With derived from the RPA on the volume (on r2SCAN's orbitals), we obtain for SrTh3Bi4 (Cmmm) a RPA partial density of Th of 4.25 g/cm³.
Calculations on CuScS2 (P3m1) with derived from the RPA on formation and cohesion (on r2SCAN's orbitals) yield a random-phase approximation (RPA) formation energy E_f normalized per S atom of -2.95 eV.
Calculations on Fe2Y3Si3 (Cmcm) with r²SCAN yield a mass per unit volume of 5.09 g/cm³, a signed distance to the hull of all other phases (positive above) of 39 meV atom⁻¹, a cohesive energy per atom of 5.10 eV per atom and a D(EF) of 0.38 per eV per atom.
Calculations on BiBa4AsO (I4mm) with r2SCAN+rVV10 yield a B0 of 37 GPa.
With r²SCAN, we obtain for the wolframite-type indium vanadate(110) surface (P2/c) a surface energy σ of 0.94 J/m2.
With r2SCAN+D4, we obtain for C17H17O2N (P-1) a mass per unit volume of 1.27 g/cm³ and a signed distance to the hull of all other phases (positive above) of 175 meV atom⁻¹.
Calculations on the Pt4Cu3CaO12(100) surface (Im-3) with r²SCAN (remark: may be polar) yield a surface energy σ of 1.43 J/m2.
With PBEsol+DMFT at 600 K, we obtain for Ti3N2 (R-3c) a proportion of states on the magnetic ions at the poorer edge of the DMFT band gap, defined as 0 if the gap is absent or set by a broad band of 0.00 %.
Calculations on ThNiO3 (Pnma) with r2SCAN+U yield a largest altermagnetic splitting between spin-up and spin-down bands of 0.16 eV, an average AM spin splitting of 0.023 eV and a stabilization energy of the best altermagnetic state over the best non-altermagnetic state of 9.4 meV per magnetic atom.
Calculations on Al7Co2Fe2 (R-3m) with r²SCAN yield a mean atomic volume of 14.9 Å³ per atom.
Calculations on Fe11O12 (P-1) with PBEsol+DMFT at 600 K, paramagnetic yield a maximum instantaneous local moment along a single axis (DMFT) of 4.80 Bohr magnetons.
Calculations on Pb6S5 (C2/m) with rev-vdW-DF2 yield a magnetization M of 0.00 μB per atom.
Calculations on ordered MoTe0.5Se1.5 (P3m1) with r2SCAN+rVV10 yield a magnetization M of 0.00 μB per atom.
With r2SCAN+rVV10, we obtain for Sn2Bi2S5 (P-3m1) a B0 of 41 GPa.
With r²SCAN, we obtain for FeMnCaGe2 (P4/nmm) a shear modulus G of 48 GPa and a modulus of elasticity of 119 GPa.
With r²SCAN, we obtain for ErSi (erbium monosilicide) (Cmcm) a B0 of 99 GPa.
With r2SCAN+DMFT at 600 K with a fixed double counting, paramagnetic, we obtain for Mo2Hf (P63/mmc) a charge gap of the paramagnetic DMFT solution of 0.0 eV, a DMFT quasiparticle mass enhancement m*/mb of 1.06, a DMFT Sommerfeld coefficient Cel/T per formula unit of 4.0 mJ/(mol K²), an instantaneous local moment (DFT+DMFT) of 1.749 Bohr magnetons and a long-lived local magnetic moment (DMFT) of 0.08 Bohr magnetons. In the lab, it shows a band gap of 0 eV (hP24 (Ni2Mn type), a metal, no gap).
Calculations on Y2Co2Al (Immm) with r²SCAN yield a shear modulus G of 35.7 GPa and a modulus of elasticity of 94 GPa.
Calculations on α-NaFeO2-type potassium bismuth sulfide with r²SCAN yield a mass per unit volume of 4.75 g/cm³, a signed distance to the hull of all other phases (positive above) of -68 meV atom⁻¹ and a cohesive energy per atom of 3.19 eV per atom.
Calculations on ordered SrSe0.25S0.75 (C2/m) with G0W0 from HSE06 yield a minimum direct G0W0 band gap (HSE06 starting point) of 4.81 eV and a minimum direct gap minus fundamental gap (G0W0 on HSE06) of 0.39 eV.
Calculations on Mn3Si2Se6 (P-31c) with HSE06 yield a calculated band gap Eg of 2.11 eV.
Calculations on La3Ge2Si2 (C2/m) with r²SCAN yield a B0 of 71 GPa.
Calculations on the TiCr3Cu2S8(11-23) surface (R-3m) with r²SCAN yield a surface energy σ of 0.79 J/m2.
Calculations on Al4Co5Mn (R-3m) (double counting: fixed, bands: r2scan, kelvin: 600) with r2SCAN+DMFT at 600 K with a fixed double counting yield a proportion of states on the magnetic ions at the poorer edge of the DMFT band gap, defined as 0 if the gap is absent or set by a broad band of 0.00 % and an average long-lived magnetic moment of the Mn atoms from DMFT of 3.30 Bohr magnetons.
With AFQMC on the volume (with the RPA's size correction), we obtain for CdNaRbO2 (C2/m) a V_AFQMC of 17.58 Å³ per atom, a ΔV/V (AFQMC − DFT) of -1.1 % and a B_AFQMC of 39.9 GPa.
With diffusion Monte Carlo on cohesion (with LDA's fixed nodes), we obtain for Si(CN2)2 (Pn-3m) a DMC cohesive energy of 5.751 eV per atom.
With r²SCAN, we obtain for RhMnSi (Pnma) a maximum local magnetic moment of 3.76 Bohr magnetons, a magnetisation μ0M of 1.07 T, a magnitude of the spin polarization at the Fermi level of 7 % and a magnetic energy difference ΔE = E_other − EFM (lowest-energy other order) of 4 meV per magnetic atom.
With r²SCAN, we obtain for Sr2TeF2 (P-3m1) a mass per unit volume of 4.63 g/cm³, a signed distance to the hull of all other phases (positive above) of 111 meV atom⁻¹ and a cohesive energy per atom of 4.77 eV per atom.
With r2SCAN+DMFT at 600 K with a fixed double counting, we obtain for IrFe2 (Cmcm) a proportion of states on the magnetic ions at the poorer edge of the DMFT band gap, defined as 0 if the gap is absent or set by a broad band of 0.00 % and an average long-lived magnetic moment of the Fe atoms from DMFT of 2.28 Bohr magnetons.
Calculations on the (001) surface plane of itsiite (CaBa2Si4B2O14) with r²SCAN (remark: may be polar) yield a surface energy σ of 1.24 J/m2.
Calculations on Yb2S3 (Ia-3) with r²SCAN yield a calculated band gap Eg of 0.00 eV. In the lab, Yb2S3 (cubic) shows a band gap of 2.38 eV.
With r²SCAN, we obtain for Th2MnC4 (Ibam) a mean atomic volume of 14.5 Å³ per atom.